Computed values

Si0.5Ge0.5(100)-(2×1), with one H on each dimer atom, surface Si atom (bonded to 3 Ge, and to Zr of the adsorbate; level with the adsorbate-free surface's top heavy atom) beside the adsorbed product of the step Si-H* + ZrCl4 → Si-ZrCl3* + HCl, coverage 0.82 per nm² by HSE06 ΔSCF on r2SCAN+rVV10 geometries (remark: its lab check passed, but had no case like this; one random arrangement of the alloy; the product may have lower forms) → Si 2p3/2 core ionization energy (relative to the vacuum level of the surface with no adsorbate, calibrated using one experimental peak) 103.73 eV, Si 2p3/2 binding energy shift relative to the substrate peak -0.27 eV
bare (0001)-oriented β-Si$_3$N$_4$ surface, surface Si atom (bonded to 3 N, and to I of the adsorbate; 0.4 Å below the adsorbate-free surface's top heavy atom; one of 2 alike) beside intact adsorbed SiH2I2, coverage 0.67 per nm² by PBEsol ΔSCF on r2SCAN+rVV10 geometries (remark: its lab check passed, but had no case like this; the surface is metastable, as it has a lower form; at best metastable, as a reacted form is lower) → Si 2p3/2 core ionization energy (relative to the vacuum level of the surface with no adsorbate, calibrated using one experimental peak) 106.81 eV, Si 2p3/2 binding energy shift relative to the substrate peak 0.09 eV